First-principles data

HSE06 predicts that a Si3≡Si• dangling bond near the HfSiO4/Si(001) interface (0.6 Å into the Si from interface 1, the upper (001) face of Si against HfSiO4, total charge 0, reaction: Si• + H2 → Si-H + H) (remark: one path at one site in one model; this method missed its lab check) has an energy of the separated products relative to the separated reactants of 1.11 eV.